Within SevenNet-0 (machine-learned potential), Zn substituting for Al (site 1 of 2) in B3Al2P5 [Cm] (1 in 6) is found to have a ΔE_sub of 0.47 eV.
Within MACE-MPA-0 (machine-learned potential), a molybdenum dopant on a tungsten site in WB4 [Immm] (under +1.5% of biaxial strain in the (001) plane, 1 in 6) is found to have a ΔE_sub of -0.69 eV.
A mercury dopant on a gallium site (site 1 of 2) in Ga2AlN3 [P63mc] (1 in 12) was studied in PET-OMat-S (machine-learned potential), where its ΔE_sub equals 4.71 eV.
A tantalum dopant on a niobium site in NbMoN2 [Pmm2] (1 in 8) was studied in PET-OMat-S (machine-learned potential), where its ΔE_sub equals -0.18 eV.
Ca substituting for Ba in BaH2 [Pnma] (1 in 8) was studied in r2SCAN+D3(BJ) (remark: doubtful: it includes the strain energy of another functional's geometry), where its ΔE_sub equals 0.24 eV.
A sulfur dopant on a phosphorus site (site 3 of 4) in TaNb2AsP2 [Cm] (1 in 12) was studied in MACE-MPA-0 (machine-learned potential), where its ΔE_sub equals 0.32 eV.
Within optB86b-vdW, a germanium dopant on a silicon site (site 2 of 2) in G-phase V6Ni16Si7 (1 in 7) (remark: doubtful: it includes the strain energy of another functional's geometry) is found to have a ΔE_sub of 1.11 eV.
Within PBE, an arsenic dopant on an oxygen site in sinoite (Si2N2O) (1 in 6) (remark: doubtful: it includes the strain energy of another functional's geometry) is found to have a ΔE_sub of 6.60 eV.